{"compound": "Ir at the Σ9 (114)[1-10] symmetric tilt grain boundary in bcc Mo", "system": "substituting on the most compressed Mo site, one solute atom per 0.84 nm²", "method": "DFT-r2SCAN", "remark": "this method missed its lab check", "segregation energy relative to a substitutional site in bulk Mo (negative = favorable segregation) [eV]": -1.48}